With PBEsol ΔSCF on r2SCAN+rVV10 geometries, we obtain for a C atom (bonded to O and 2 C; one of 2 alike) of intact adsorbed acetylacetone (enol) on OH-terminated α-Al2O3(1-102) with terminal and bridging OH densities of 4.1 and 4.1 nm⁻², respectively (adsorbed at an areal density of 0.82/nm²) (remark: not checked against measurements; at best metastable, as a reacted form is lower; less sure, as electrons probably drifted into a level that the hole pulls down) a core-electron binding-energy shift of C 1s relative to C bonded to O and 2 C in Hacac vapour, C–O 1.25 Å, C–C 1.43 to 1.50 Å of -0.50 eV. With r2SCAN ΔSCF on r2SCAN+rVV10 geometries, we obtain for a C atom (in C16H36MgN4; bonded to 3 H and C; C-C 1.52 Å; one of 8 alike) of reacted bis(N,N'-diisopropylacetamidinato)magnesium (turned into C16H36MgN4 (with H2 from the slab, on O)) on OH-terminated α-cristobalite SiO2(101) bearing 4.9 single Si–OH groups per square nanometer (adsorbed at an areal density of 0.61/nm²) (remark: not checked against measurements; other products may be lower) a core-level C 1s binding-energy shift (relative to C bonded to 3 H and C in gaseous Mg(iPr-amd)2, a mean over 8 such atoms) of 0.54 eV, an initial-state part of the C 1s shift (relative to C bonded to 3 H and C in gaseous Mg(iPr-amd)2, a mean over 8 such atoms) of 1.27 eV and a final-state (screening) part of the C 1s shift (relative to C bonded to 3 H and C in gaseous Mg(iPr-amd)2, a mean over 8 such atoms) of -0.73 eV.